First-principles data

| Compound | Symmetry | Case | Method | Result |
|---|---|---|---|---|
| Cs2BaCd2Se4 | C2/m | +2.4% strain applied along the [100] axis | BEEF-vdW | volume 38.2 Å³ per atom |
| In2Al2NP3 | Amm2 | ε_biax = -4.5% in the (001) plane | DFT-PBEsol | lowest optical phonon at the zone centre (negative if imaginary) 38.98 cm⁻¹ |